{"compound": "the reaction ZrCpCl2* → ZrCl2* + (Cp)* on Al-terminated D023-ZrAl3(110)", "method": "rev-vdW-DF2", "remark": "this method missed its lab check; only an estimate, as no saddle converged", "activation barrier relative to the adsorbed reactant [eV]": 1.65}
{"compound": "ZB AlN containing 4.17% beryllium and 4.17% germanium (cation basis)", "system": "stress-free, Al44Be2Ge2N48 SQS supercell, one configuration", "method": "r2SCAN+rVV10", "remark": "not checked against measurements", "lattice parameter a [angstrom]": 4.354}
{"compound": "amorphous In-Ga-Zn-O (In:Ga:Zn = 1:1:2)", "system": "Zn atom (bonded to 4 O; 3.86 Å from the defect) at an O vacancy holding one H (charge -1; as H on metal; the missing O was bonded to 2 In and 2 Zn; nearest metals Zn at 1.9 Å, In at 2.1 Å, Zn at 2.7 Å, In at 3.0 Å and Ga at 3.2 Å)", "method": "DFT-r2SCAN", "remark": "not checked against measurements; a learned potential made the glass; metals trap two of the electrons, and in HSE06 such forms are almost never as stable as charge +1; without the cell's charged background, about 0.2 eV higher per unit of positive charge; with the core hole its sign may differ", "Zn 1s binding energy shift in the initial-state approximation, relative to the Zn mean in the pristine film [eV]": 0.26, "ΔE_B(Zn 1s, initial state) with respect to the same site in the defect-free cell [eV]": 0.06}
{"compound": "Mo-site-doped 2H-MoTe2 (P63/mmc) with an atomic ratio V/(Mo + V) of 2% (2.6×10²⁰ cm⁻³)", "system": "periodically doped bulk layered solid, neutral dopants, cell held at the pristine r2SCAN+rVV10 size and shape, no spin-orbit interaction", "method": "LAK on r2SCAN+rVV10 geometries", "remark": "not checked against measurements", "E_c(K) − E_CBM in the undoped host [eV]": 0.171, "variation with doping of E_c,K − E_CBM [eV]": -0.003, "E_VBM − E_v(K) in the undoped host [eV]": 0.025, "variation with doping of the valence-band valley depth at K below the VB maximum [eV]": -0.005}
{"compound": "Hf(CH3O)* on Si-terminated HfSi(210) (cell axes b < c < a)", "method": "r2SCAN+rVV10//rev-vdW-DF2", "remark": "the same calculation in rev-vdW-DF2 missed its lab check", "formation energy (reference phases: Hf(s), CH4(g), H2O(g), H2(g)) [eV]": 0.28}
{"compound": "GB diffusion of Ru in fcc Rh, Σ9 (221)[1-10] symmetric tilt boundary", "method": "RPBE", "remark": "the same calculation in r2SCAN missed its lab check; not relaxed in its magnetic state", "activation energy difference relative to bulk diffusion, along the easiest direction [eV]": -1.50, "ΔQ + E_seg for the direction of lowest activation energy, with ΔQ = Q_gb − Q_bulk [eV]": -1.54}
{"compound": "AlH2(N(CH3)2) surface species on Al-terminated NiAl(100)", "method": "rev-vdW-DF2", "shortest adsorbate-surface Al-Al bond length [angstrom]": 2.53, "smallest bond length between Al of the adsorbate and Ni of the surface [angstrom]": 2.84, "smallest bond length between N of the adsorbate and Al of the surface [angstrom]": 2.02, "smallest bond length between H of the adsorbate and Al of the surface [angstrom]": 1.70, "aluminum–nitrogen bond length in the adsorbate [angstrom]": 2.01, "carbon–nitrogen bond length in the adsorbate [angstrom]": 1.48}
{"compound": "Ni2Si", "space_group": "Pnma, #62", "system": "interstitial phosphorus (P_i) diffusion, host Si pushed off its site and replaced by P in the relaxed initial state", "method": "DFT-r2SCAN", "remark": "not checked against measurements; the lowest interstitial has a host atom off its site, which may take a high barrier to reach; in the undisturbed crystal it would dissolve less, bind to vacancies more strongly and perhaps move faster; the small cell strains the saddle, raising its energy; reaching this path from the most stable site may cost more", "diffusion barrier along [010] without ZPE correction [eV]": 0.85, "[010] migration barrier ΔE_mig including zero-point vibrational energy (ZPVE) [eV]": 0.83}
{"compound": "h-BN", "space_group": "P6_3/mmc, #194", "system": "point defect Si_B, net spin moment: 0 μB for charge +1, 1 μB for charge 0", "method": "DD-r2SCAN", "remark": "one vibration describes it poorly; from an extrapolated curve; such values missed their lab check", "HR factor, q = 0, starting at the q = +1 geometry": 97}
{"compound": "oxygen interstitial defect in a-Ga-Zn-O, Ga/Zn = 5/1", "system": "at a site where it rests at charge 0 as a peroxide ion, with O bonded to Ga at 1.90 Å, Ga at 2.23 Å, Zn at 2.36 Å, and O bonded to Ga at 1.96 Å, Ga at 2.08 Å", "method": "DFT-r2SCAN", "remark": "a learned potential made the glass; not checked against measurements, and a related check on crystals missed; a single hole may be bound too weakly; one site in one model; a lower form exists", "trap depth E_c − E_t (−/2−) [eV]": 1.73, "trap level E_t − E_v (−/2−) [eV]": 0.66}
{"compound": "α-quartz GeO2", "space_group": "P3121", "system": "Hf on Ge's site, charge +1, spin 1/2, about C1 symmetry, nucleus: Ge with 4 O at 1.72 to 1.74 Å, 4.33 Å from the atom with the most spin", "method": "DFT-HSE06", "remark": "the isotropic part lacks core polarization", "principal HFCC A(⁷³Ge), smallest in magnitude [MHz]": 1.45, "principal HFCC A(⁷³Ge), intermediate in magnitude [MHz]": 1.54, "principal component of A(⁷³Ge) with the largest absolute value [MHz]": 1.58}
{"compound": "the first intermediate in the aqueous cleavage of the Ga-P bond of Ga(OH)2(H2O)-PH2 (a cluster model of GaP) by H3PO4", "system": "4 further explicit waters, etchant at 1 mol/L, a path on which the metal first binds the new group; at this point: with the bond whole and a new group other than water on the metal", "method": "B3LYP-D4/C-PCM", "length of the Ga–P bond to the leaving group [angstrom]": 2.323}
{"compound": "W", "space_group": "Im-3m, #229", "system": "zinc atoms randomly occupying tungsten lattice sites, concentration of 3.0 per 100 host sites", "method": "r2SCAN on PBEsol geometries", "density of states at the Fermi level [states/(eV atom)]": 0.41}
{"compound": "the reaction Si2H6* → SiH3SiH2* + H* on Co/Si-terminated CoSi(100) precovered with 3.4 CH2CHCH2 per nm²", "system": "1.17 nm² cell", "method": "rev-vdW-DF2", "remark": "this method missed its lab check on clean surfaces' barriers; the layer rearranges into a higher form than its reference, and a lower one may exist", "activation energy of the reverse reaction from the separately adsorbed products [eV]": 0.03, "transition-state energy referenced to the vapour-phase reactant [eV]": -1.59, "transition-state destabilisation relative to the clean surface, both energies referenced to the gas (positive = less stable) [eV]": 0.46}
{"compound": "monoclinic ZrO2", "space_group": "P21/c", "system": "C on O's site next to Nb on Zr's site, in its lowest form at each charge", "method": "DD-r2SCAN", "remark": "not checked against measurements", "relaxation volume at charge -1, Fermi level at the top of the valence band [Å3]": 3.0, "charge-state -1 relaxation volume, Fermi level pinned to the conduction band edge [Å3]": 2.7, "biaxial strain coefficient of the formation energy ((001) plane, tensile strain positive) in charge state -1, Fermi energy at the valence-band maximum [meV/%]": -17, "formation energy strain slope, uniaxial tension ∥ [100], q = -1, E_F − E_VBM = 0 [meV/%]": -53}
{"compound": "amorphous In-Zn oxide (In:Zn = 2:1)", "system": "In atom (with a share of the trapped electrons; neighbours O at 2.15, 2.17, 2.19 and 2.33 Å; nearest metal In at 2.78 Å; 1.99 Å from the defect) at an O vacancy holding one H (charge -1; as H on metal; the missing O was bonded to 2 In and 1 Zn; nearest metals In at 1.4 Å, In at 2.0 Å, Zn at 3.1 Å, Zn at 3.2 Å and In at 3.7 Å)", "method": "HSE06 ΔSCF on r2SCAN geometries", "remark": "not checked against measurements; a learned potential made the glass; metals trap two of the electrons, and in HSE06 such forms are almost never as stable as charge +1; includes a lasting rearrangement of the glass; without the cell's charged background, about 0.2 eV higher per unit of positive charge", "In 3d BE shift vs. mean In BE of the defect-free film [eV]": -0.10}
{"compound": "amorphous In2O3", "system": "O atom (neighbours In at 2.06 Å (which has 5 O), In at 2.12 Å (6 O), In at 2.15 Å (6 O); 3.86 Å from the defect) at an O vacancy (charge +2; the missing O was bonded to 4 In; nearest metals In at 2.1 Å, In at 2.1 Å, In at 2.6 Å, In at 3.0 Å and In at 3.5 Å), spectral broadening 1 eV, measured ZnO peak used as the energy calibration standard", "method": "LAK with a full core hole on r2SCAN geometries", "remark": "such values missed their lab check; a learned potential made the glass", "X-ray absorption onset E_onset at the O K edge (0.25 Mb criterion) [eV]": 531.13, "intensity-weighted mean energy of the O K-edge absorption (528–548 eV) [eV]": 538.30, "position of the 1st of 3 absorption peaks at the O K edge [eV]": 533.1, "E_peak (O K-edge XAS, 2nd of 3 peaks) [eV]": 535.3, "E_peak (O K-edge absorption, peak 3 of 3) [eV]": 538.3}
{"compound": "non-crystalline In-Ga oxide of metal composition In:Ga = 1:5", "system": "O atom (bonded to 1 In and 3 Ga; 2.97 Å from the defect) at an O vacancy holding one H (charge -1; as H on metal; the missing O was bonded to 3 Ga; nearest metals Ga at 1.8 Å, Ga at 1.8 Å, Ga at 2.6 Å, Ga at 3.4 Å and Ga at 3.5 Å)", "method": "HSE06 on r2SCAN geometries", "remark": "such values missed their lab check; a learned potential made the glass; metals trap two of the electrons, and in HSE06 such forms are almost never as stable as charge +1; includes a lasting rearrangement of the glass", "¹⁷O QCC (C_Q) [MHz]": 3.41}
{"compound": "ZB InP", "system": "P_In–O_P pair, charge +1, atom: O with 3 In at 2.17 Å, part of the defect", "method": "HSE06 ΔSCF on r2SCAN geometries", "remark": "such values missed their lab check; one k-point can split like atoms by about 0.3 eV", "O 1s core-level shift with respect to O_P in the +1 charge state [eV]": -0.77}
{"compound": "InGaZnO4", "space_group": "P2/m, #10", "system": "point defect Li_Zn, Cs-symmetry configuration with q = -1, row-wise Ga–Zn order", "method": "RPBE at r2SCAN's lattice", "mean Li–O distance (defect Li to 4 O neighbours) [angstrom]": 1.944}
{"compound": "aqueous Hf(OH)3-OHf(OH)3 + HF2⁻ reaction (Hf–O cleavage, HfO2 cluster model)", "system": "4 extra explicit H2O, [etchant] = 1 M, incoming ligand coordinates to the metal first", "method": "ωB97M-V/C-PCM//B3LYP-D4", "remark": "this method missed its lab check; includes the metal's uptake of water; the metal may hold too few waters; forms with a further bridge, which can be much lower, were left out", "free energy of the pre-reaction complex with respect to the isolated reactants at 25 °C [kJ mol⁻¹]": -169.2, "ΔG of TS1 for Hf-F bond formation at 25 °C with respect to the separate reactants [kJ mol⁻¹]": -128.1, "free energy of intermediate 1 (bond not yet cleaved, new ligand other than water bound to the metal) at 25 °C with respect to the separated reactants [kJ mol⁻¹]": -204.6, "Gibbs energy of the Hf–F bond-forming transition state (TS2) at 25 °C measured from the reactants at infinite separation [kJ mol⁻¹]": -170.3, "free energy of intermediate 2, with the bond unbroken and a new non-aqua ligand on the metal centre, relative to the isolated reactants at 25 °C [kJ mol⁻¹]": -241.0, "Gibbs free energy of TS3 (Hf-O bond cleavage) relative to the separated reactants at 25 °C [kJ mol⁻¹]": -191.6}
{"compound": "alpha-Al2O3", "space_group": "R-3c, #167", "system": "H_i–Zn_Al pair, charge +1, spin 1/2, about C1 symmetry, nucleus: Al with 6 O at 1.84 to 1.95 Å, 1.93 Å from the atom with the most spin", "method": "r2SCAN on HSE06 geometries", "N↑ − N↓ in the atom's Voronoi cell [electrons]": -0.005}
{"compound": "cristobalite-like GeSe2", "space_group": "I-42d, #122", "system": "point defect Au_Ge", "method": "DD-RSH-CAM", "remark": "a charge may not be stable", "highest stable defect charge state [e]": 3}
{"compound": "excess oxygen atom in a-Hf41Si11N48", "system": "single configuration, highest saddle point along the easiest infinite (percolating) pathway, Si/Si/Hf neighbours at 1.69/1.73/2.34 Å, no zero-point correction", "method": "DFT-r2SCAN", "remark": "not checked against measurements; for H in metallic glasses such barriers are mostly above the measured ones; a learned potential made the glass", "permeation activation energy E_P per atom relative to O2 gas in its triplet state [eV]": -2.70, "E_a,diff [eV]": 3.46}